DFT results

DFT (r2SCAN) predicts that La2Pd2Cu15 [R-3m, rhombohedral] has an imaginary part of the dielectric constant due to interband transitions at 3 eV of 12 and an imaginary part of the dielectric constant due to interband transitions at 5 eV of 5.0. r2SCAN+rVV10 predicts that NaLi2CuBr4 [I-42m, tetragonal] has an electron effective mass of 0.36 m_0. DFT (r2SCAN) predicts that Hf3NiAl2C [Fd-3m, cubic] has a volume of 15.3 Å³/atom. r2SCAN+rVV10 predicts that AlSb [P4_2/mnm, tetragonal] has an electron effective mass of 0.24 m_0. Experimentally, AlSb (F-43m) has an electron mass of 0.39 m_e (300 K). DFT (r2SCAN) gives DyIrGe2 [Immm] an unscreened Drude ħω_p of 3.29 eV, a lowest principal unscreened plasma frequency of 2.32 eV, a position of the lowest plasmon resonance of 17.79 eV, a solar-weighted absorptance of an optically thick sample of 51 %, a visible light transmittance of a 10 nm film of 30 % and a spectral width of the hyperbolic regime of 0.00 eV. DFT (r2SCAN) gives Hg2VO3(PO4) [Cm, monoclinic] a Hg 5d orbital occupancy per atom of 9.9, a mercury 5d band centre (filled states only, valence band top at zero) of -4.89 eV, a V 3d orbital occupancy per atom of 2.9, a vanadium 3d band centre (filled states only, valence band top at zero) of -3.81 eV, a P 3p orbital occupancy per atom of 1.0 and a phosphorus 3p band centre (filled states only, valence band top at zero) of -5.41 eV. DFT (r2SCAN) predicts that KBe4(BO3)3 [P2/c, monoclinic] has an elastic stiffness constant C44 of 80.8 GPa, an elastic stiffness constant C55 of 63.1 GPa, an elastic stiffness constant C66 of 74.7 GPa, an elastic stiffness constant C15 of 36.9 GPa, an elastic stiffness constant C25 of 6.8 GPa and an elastic stiffness constant C35 of 38.2 GPa. r2SCAN+U+rVV10 shifted to the HSE06 gap gives Ca3MnBr8 [R-3m] a long-wavelength limit of the optical refractive index n∞ of 1.81, an ion-clamped dielectric constant of 3.27, a 589 nm refractive index of 1.84, a Δn(λ → ∞) of 0.032, a birefringence at a wavelength of 589 nm of 0.035 and a constringence of 34.